DFT results

DFT (r2SCAN) run on Cd2O3Zn (space group Imm2, orthorhombic), (100) slab, top layer Cd2O3Zn, then Cd2O3Zn finished: vertical relaxation of surface zinc (negative towards the centre of the slab) = -0.38 angstrom, vertical relaxation of surface cadmium (negative towards the centre of the slab) = -0.14 angstrom